DFT results

When Ca2KO6I in R3, rhombohedral is calculated with r2SCAN+D3(BJ), the computed widest gap near the Fermi level is 3.397 eV and the computed gap between filled and empty levels is 3.397 eV.
When the (010) Sn5Ag surface in Cmmm, orthorhombic (14.7 Å film) is calculated with DFT-r2SCAN, the work function is 4.26 eV.
When the (100) Nb2Si surface in I4/mcm, tetragonal (9.2 Å film) is calculated with DFT-r2SCAN, the surface energy is 3.05 J/m².
When Ru2Co4Cu in P3m1 is calculated with DFT-PBEsol, the formation energy is 0.14 eV per atom.
We ran DFT (LDA) on Ni5CoRh4 in C2/m, monoclinic and found that its net magnetic moment is 0.51 μB per atom.
We ran r2SCAN+rVV10 on a neutral Cr antisite on the Ti site in Ir6CrTi in P4/mmm, tetragonal (32-atom cell) and found that its density of states within about 0.4 eV of the Fermi level is 0.728 states/eV per atom, its spin polarisation near the Fermi level is 28.98 %, its net spin moment of the cell is 6.016 μB and its largest spin moment on one atom is 2.349 μB.
We ran DFT-HSE06 on a neutral Zn vacancy defect (site 4 of 4) in Zn8Hf3Sc in P3m1, trigonal (36-atom cell, from the pure elements) (remark: doubtful: it includes the strain energy of another functional's geometry) and found that its formation energy is 1.88 eV.
We ran SevenNet-l3i5 (machine-learned potential) on a neutral Cr antisite on the Co site in CoMnCrSi in F-43m, cubic (32-atom cell, from the pure elements) and found that its formation energy is 0.46 eV.
We ran PET-MAD-S 1.6 (machine-learned potential) on Zn incorporated on the Ga sublattice in AlGa2Ni3 in P-3m1, trigonal (1 in 12) and found that its substitution energy is 0.08 eV.
We ran DFT-r2SCAN on a (11-20)-cut slab of NiCaSi2 (about 8 Å thick (on the ordered crystal's own axes)) and found that its density of states within about 0.2 eV of the Fermi level is 0.378 states/eV per atom.
When Sc incorporated on the Zr sublattice in GaPtZr in P-62c, hexagonal (1 in 12) is calculated with DFT-HSE06, the density of states within about 0.4 eV of the Fermi level is 0.273 states/eV per atom.
We ran MEAM (force field) on NiV in P4/nmm, tetragonal and found that its bulk modulus is 187 GPa.
When TlHgF6 in P-1, triclinic is calculated with r2SCAN+D3(BJ) (remark: doubtful: the average over energy may be far from the value at the Fermi level itself, and can even change the other way), the density of states within about 0.2 eV of the Fermi level is 0.618 states/eV per atom.
We ran PBEsol+DMFT on Br incorporated on the Cl sublattice (next to 1 Mn) in MnRb2Cl4 in I4/mmm, tetragonal (1 in 16) and found that its largest lasting moment of a d shell in the paramagnet is 4.863 μB and its largest instantaneous moment of a d shell is 4.876 μB.
When Ga8N3P3Sb2 in Pm, monoclinic is calculated with WC, the density of states within about 0.4 eV of the Fermi level is 0.086 states/eV per atom.
When Sn incorporated on the Zn sublattice in ZnTe in F-43m, cubic (1 in 16) is calculated with r2SCAN+rVV10, the substitution energy is 1.96 eV.
When SnPtGe in F-43m is calculated with optB88-vdW (remark: without LO-TO splitting), the highest zone-center phonon frequency is 142 cm⁻¹.
When the (111) Cu3Au-type Pd3Mn surface (6.7 Å film) is calculated with DFT-r2SCAN, the work function is 4.87 eV.
When F substituting for O (next to 1 Fe) in K2NaFeO3 in Cmme (1 in 12) is calculated with optB88-vdW, the net spin moment of the cell is 1 μB and the largest spin moment on one atom is 3.663 μB.
When a neutral Rh vacancy defect (site 1 of 3) in Pt2Rh5 in I4/mmm, tetragonal (35-atom cell) is calculated with DFT-r2SCAN, the density of states within about 0.4 eV of the Fermi level is 1.404 states/eV per atom.
When ordered Ba0.75Ca0.25S in Cmmm, orthorhombic is calculated with DFT-PBEsol, the shear modulus (Hill average) is 27.85 GPa, the Young's modulus (Hill average) is 70.25 GPa, the Poisson's ratio (Hill average) is 0.261, the longitudinal speed of sound in a polycrystal is 4.598 km/s, the transverse speed of sound in a polycrystal is 2.614 km/s and the elastic Debye temperature is 279.8 K.
We ran DFT-PBEsol on IrCr in Pmma, orthorhombic and found that its volume is 12.7 Å³ per atom.
We ran r2SCAN+D3(BJ) on Cl substituting for Se (site 4 of 5) in Zr2Pt3Se10 in P-3m1 (1 in 30) and found that its substitution energy is -0.67 eV.
We ran SOGGA11 on Hf incorporated on the Ag sublattice in delafossite InAgO2 (1 in 7) (remark: doubtful) and found that its net spin moment of the cell is 0.420 μB and its largest spin moment on one atom is 0.127 μB.
When Sr6SiGeN6 in R3, rhombohedral is calculated with DFT-PBEsol, the computed band gap is 0.28 eV.
We ran DFT-PBEsol on Pd13Mo3 in Amm2, orthorhombic and found that its density of states within about 0.4 eV of the Fermi level is 0.906 states/eV per atom.
We ran DFT (LDA) on As incorporated on the P sublattice (site 3 of 4) in PtSi4P4 in P1, triclinic (6.25% As) and found that its computed gap between filled and empty levels is 0.000 eV.
When the (001) Al2Ge2O7 surface in C2/c, monoclinic (4.6 Å film) is calculated with DFT-r2SCAN, the mean distance to the nearest neighbour is 1.690 Å, the distance between the film's outermost nuclei is 3.501 Å and the shortest distance between two atoms is 1.665 Å.
When Al2W3Ti3 in R32, rhombohedral is calculated with EAM (force field), the volume is 17.4 Å³ per atom.
When As substituting for Se (site 2 of 3) in Cs2La2SSe3 in P3m1 (16.7% As) is calculated with DFT-r2SCAN, the lattice constant a is 4.425 Å, the lattice constant c is 16.79 Å, the mean distance from the doped site to its 3 nearest neighbours is 3.111 Å and the change in volume per atom is 0.361 %.
When a neutral native Sn interstitial in Sn2BaO3 in C2, monoclinic (36-atom cell) is calculated with DFT-HSE06, the computed gap between filled and empty levels is 0.781 eV.
When HgBa2Sb2 in Cmc21, orthorhombic is calculated with PET-OMat-S (machine-learned potential), the formation energy is -0.82 eV per atom.